First-principles data

Q: What does HSE06-D3(BJ)//r²SCAN+rVV10 give for the reaction HfCl4 → HfCl3* + Cl* at a full inhibitor layer of octylphosphonic acid (bound by OctPO3H2 + OH* → PC8H17O3* + H* + H2O; 5.0 per nm²) on amorphous HfO2 with 6.7 OH per nm² (1.19 nm² cell) (remark: not checked against measurements; from a constrained structure, not a true saddle; one patch of a glass that a learned potential made; the reference layer relaxed to a lower form)?
A: The transition-state energy relative to the separated reactants is 2.81 eV, the activation barrier relative to the adsorbed state is 3.23 eV and the ETS(inhibited) − ETS(uninhibited), each at its best site is 5.18 eV.

Task: estimate the transition-state theory on optB88-vdW//r²SCAN+rVV10 result for the reaction [C6H6N]* + InCp → C5H5* + [C6H6N]In (InCp = (cyclopentadienyl)indium) at a full inhibitor layer of aniline (bound by aniline → C6H6N* + ½ H2; 4.5 per nm²) on pristine TiN(100) (10 Pa gas pressure, 1.78 nm² cell) (remark: not checked against measurements; from a constrained structure, not a true saddle; its electronic state is in doubt; the final products' energy is unknown; with estimated vibrations).
Answer: log10 of the site-normalized net reaction rate in s⁻¹ at 150 °C, with competing channels neglected -45.7, log10 of the site-normalized net reaction rate in s⁻¹ at 250 °C, with competing channels neglected -36.9 and log10 of the site-normalized net reaction rate in s⁻¹ at 350 °C, with competing channels neglected -30.9

Q: What does r²SCAN+rVV10 give for the reaction O-H* + Ni(dmap)2 → O-Ni(dmap)* + Hdmap (Ni(dmap)2 = bis(1-dimethylamino-2-propoxo)nickel) at a full inhibitor layer of (dimethylamino)trimethylsilane (bound by SiMe3(NMe2) + H* → SiC3H9* + C2H7N; 2.8 per nm²), less one molecule per cell, on amorphous SiO2 surface with an OH density of 4.1 nm⁻² (lateral cell area: 1.45 nm²) (remark: not checked against measurements; one patch of a glass that a learned potential made; the slab has a lower form)?
A: The energy of the separated products relative to the separated reactants is 0.72 eV.

Task: estimate the transition-state theory on optB88-vdW//r²SCAN+rVV10 result for (cyclopentadienyl)tris(dimethylamido)hafnium adsorbed on a full inhibitor layer of octylphosphonic acid (bound by OctPO3H2 → PC8H18O3* + ½ H2; 5.4 per nm²) on bare W(110) (1.48 nm² cell, gas at 10 Pa) (remark: not checked against measurements; with estimated vibrations).
Answer: log10 of the equilibrium fractional coverage by the intact molecule at 250 °C, ignoring reactions -7.4